PBE+D3(BJ) run on K3Cl2Br (space group #139), +3% strain applied along the [110] axis finished: strain energy per atom = 3.382 meV/atom, σ_uniaxial (tensile > 0) = 1.036 GPa
GGA-PBE run on InAlP2 (space group #115), -3% strain applied along the [001] axis finished: volume = 23.2 Å³ per atom
LDA+SOC run on MoReS4, isolated sheet finished: work function φ = 4.79 eV
MACE-MPA-0 (machine-learned potential) run on GeSi3 (space group P3m1), +1.6% uniaxial strain along [0001], other dimensions held finished: lowest ω_opt(Γ) (< 0 if imaginary) = 117.1 cm-1
HSE06@PBE run on GeSi5 (space group #10) finished: calculated E_g^dir = 1.241 eV
MACE-MPA-0+D3(BJ) (machine-learned potential) run on magnesium germanium nitride (MgGeN2) (space group #156), -2.25% biaxial strain parallel to (0001), zero out-of-plane strain finished: strain energy per atom = 12.80 meV/atom, mean biaxial stress (tension positive) = -7.763 GPa
r2SCAN+rVV10 run on Mg3Cd5Se2Te6 (space group #160) finished: directionally averaged hole effective mass (harmonic mean) = 0.348 m_0
DFT-LDA run on ZrWSiN (space group R3m), at 20 GPa finished: volumetric strain = -7.619 %
GGA-PBEsol run on SnSiGeO6 (space group P1), +2.4% biaxial strain in the (010) plane, other dimensions held finished: strain energy per atom = 2.760 meV/atom, mean biaxial stress (tension positive) = 1.621 GPa
GFN1-xTB (tight binding) run on Mo2S3Se (space group P3m1) (remark: doubtful: it relaxed to a cell whose proportions differ from the given one's by over 8%) finished: volume = 18.5 Å³ per atom
PBE+U run on Bi2Cr3SbO9 (space group #12) finished: max. atomic spin moment m_s = 2.910 Bohr magnetons
PET-MAD-S 1.6 (machine-learned potential) run on SnAl2 (space group #71) finished: volume = 19.7 Å³ per atom
GGA-PBEsol run on La3Sc3Tl2C2 (space group #115), +3% (001) biaxial strain finished: lattice parameter along the a axis = 4.947 Å, unit-cell parameter c = 9.664 Å, ρ = 6.911 g/cm³, average nearest-neighbour interatomic distance = 2.584 Å, minimum first-shell coordination distance d_min of Tl = 3.287 Å, d_max from Tl to its first coordination shell = 3.638 Å
SevenNet-0+D3(BJ) (machine-learned potential) run on CsLiTa2O6 (space group Fm-3m), at 2.5 GPa finished: volume = 13.0 Å³ per atom
GGA-PBEsol run on NiAl5 (space group C2/m), -4.5% uniaxial strain along [100] finished: mean density of states in a window of roughly ±0.2 eV centred on E_F = 0.345 states/eV per atom
r²SCAN run on tetragonal lead(II) titanate finished: total (electronic + ionic) dielectric constant = 39.8 [experiment: static permittivity = 200 (tetragonal perovskite, 298 K)]